Calculated properties

| Crystal | Symmetry | Case | Theory | Remark | Result |
|---|---|---|---|---|---|
| rutile (TiO2) | - | Ir on the Ti site (Ir_Ti) | r²SCAN with HSE06 band edges | a further charge may be stable | maximum stable charge state 3 e; lowest stable defect charge state -1 e |
| α-Ga2O3 | R-3c | Ti on Ga's site | DFT-HSE06 | a further charge may be stable; this method missed its lab check | maximum stable charge state 1 e; lowest stable defect charge state 0.00 e |
| monoclinic HfO2 | P21/c | Na on Hf's site | DD-RSH-CAM | - | maximum stable charge state 1 e; lowest stable defect charge state -3 e |
| α-quartz GeO2 | P3_121 | H in an interstitial position (H_i) | DFT-HSE06 | not checked against measurements | maximum stable charge state 1 e; lowest stable defect charge state -1 e |
| TiZrPb2O6 | R3m | P on the O site (P_O), on the 9b site with 1 Zr + 1 Ti + 1 Pb neighbours at a mean 2.19 Å | DFT-HSE06 | a further charge may be stable; not checked against measurements | maximum stable charge state 5 e; lowest stable defect charge state -1 e |
| beta-SiC | - | Mo on the Si site (Mo_Si) | DD-RSH-CAM | - | maximum stable charge state 2 e; lowest stable defect charge state 0.00 e |
| ZrHfO4 | P-1 | Si in an interstitial position (Si_i), an ordered alloy | r²SCAN with HSE06 band edges | a further charge may be stable; a lower state may be missing | maximum stable charge state 4 e; lowest stable defect charge state 0.00 e |
| GaAs | - | Pt on the Ga site (Pt_Ga) | r²SCAN with HSE06 band edges | a further charge may be stable | maximum stable charge state 1 e |
| h-BN | P6_3/mmc | S on the N site (S_N) | DD-RSH-CAM | this method missed its lab check | maximum stable charge state 1 e; lowest stable defect charge state -1 e |
| interstitial vanadium inside the layer in free-standing monolayer 2H-MoTe2 | - | - | dielectric-dependent range-separated hybrid r²SCAN | - | highest stable charge state 1 e; lowest thermodynamically stable charge state -1 e |
| t-ZrO2 | - | Bi on the Zr site (Bi_Zr) | r²SCAN with HSE06 band edges | this method missed its lab check | maximum stable charge state 1 e; lowest stable defect charge state -1 e |
| tetragonal perovskite TiBaO3 | - | P on the Ti site (P_Ti) | r²SCAN with HSE06 band edges | the perfect host is probably unstable at 0 K; this method missed its lab check | maximum stable charge state 1 e; lowest stable defect charge state 0.00 e |
| alpha-GeSe | Pnma | N on the Se site (N_Se) | DD-RSH-CAM | a charge may not be stable; this method missed its lab check | maximum stable charge state 1 e |
| 1T-HfS2 | P-3m1 | F on the S site (F_S) | DFT-HSE06 | a further charge may be stable; this method missed its lab check | maximum stable charge state 1 e; lowest stable defect charge state 0.00 e |
| CuAu-ordered GaAlAs2 | P-4m2 | Fe on Ga's site, an ordered alloy | DD-RSH-CAM | this method missed its lab check | maximum stable charge state 0.00 e; lowest stable defect charge state -1 e |
| C-type Dy2O3 | - | Sn on Dy's site, on the 8a site with 6 O neighbours at a mean 2.28 Å | r²SCAN with HSE06 band edges | this method missed its lab check | maximum stable charge state 1 e; lowest stable defect charge state -1 e |